Simulation summary

TASK run on interstitial H near the interface of SiO2 on Si(001) under 1.5% biaxial compression, 5.7 Å deep in the amorphous SiO2 measured from interface #1, number of bonds: 1 to O for charge +1 e, 1 to Si for charge -1 e (remark: one site in one model; one charge is only metastable; the same calculation in HSE06 missed its lab check) finished: (+1/0) charge transition level above the Si VBM = 1.16 eV, (0/-1) charge transition level above the Si VBM = -0.10 eV